Calculated properties

## monoclinic ZrSn$_2$S$_6$ (C2/m)
r²SCAN+rVV10 results
static dielectric constant κ: 23.6

## cubic LiIrAl$_2$ (Fm-3m)
r2SCAN meta-GGA results
current spin polarization P (majority minus minority): 0.0 %
smallest principal value of the plasma frequency tensor: 7.32 eV
largest principal plasma frequency: 7.32 eV
ρλ: 8.4 10⁻¹⁶ Ω m²
ρ × λ (best axis): 8.4 10⁻¹⁶ Ω m²
resistivity–mean free path product along the least favorable axis: 8.4 10⁻¹⁶ Ω m²

## orthorhombic InTeBr (Pnnm)
r²SCAN+rVV10 results
ΔE$_f$: -0.69 eV/atom

## TbRh2P2 (P4/nmm)
a learned potential, quasi-harmonic to first order, on a structure that the potential relaxed and DFT didn't results
average linear thermal expansion coefficient at 300 K (machine-learning potential): 8.9 ppm/K
mean linear thermal expansion coefficient from 300 to 1000 K predicted by a machine-learning potential: 9.5 ppm/K
Grüneisen γ (300 K, ML potential): 1.97
thermal pressure coefficient at 300 K from a machine-learning potential: 4.69 MPa/K
linear thermal expansion coefficient along the a axis at 300 K from a machine-learning potential: 11.1 ppm/K
linear thermal expansion coefficient along the b axis at 300 K from a machine-learned potential: 11.1 ppm/K

## rhombohedral WBeP$_2$ (R3m)
r2SCAN meta-GGA results
ΔE$_f$: -0.24 eV/atom

## tetragonal Mg$_6$GeN$_2$Se (P4/mmm)
a calculation of effective masses (r²SCAN on HSE06's structure, without spin-orbit coupling) results
average effective mass of holes: 0.20 m₀
m*$_{DOS}$,e: 0.16 m₀
minimum directional electron effective mass: 0.15 m₀
m*$_e$ along the heaviest axis: 0.21 m₀
interband spacing to the next-higher band at the electron band edge: 0.54 eV
m*$_{DOS}$,h: 0.38 m₀

## cubic TlRa$_2$NbO$_6$ (Fm-3m), temperature: 300, carriers: electrons, doping: 19
r2SCAN meta-GGA results
AMSET electron mobility along the second-best axis at 300 K: 104 cm² V⁻¹ s⁻¹
ratio of POP to total scattering rate for electrons in the pristine crystal at T = 300 K: 90 %
electron mobility at n = 10¹⁹ cm⁻³ and 300 K (AMSET): 168 cm² V⁻¹ s⁻¹
AMSET n-type conductivity at 300 K for n = 10¹⁹ cm⁻³: 269 S/cm
deformation potential constant E$_1$ for electrons: 9.4 eV
high-frequency dielectric constant ε$_∞$ used in the AMSET calculation: 5.2

## orthorhombic LiSrBr$_3$ (Cmcm)
HSE06 hybrid DFT results
computed smallest direct band-gap energy E$_g$,dir: 5.74 eV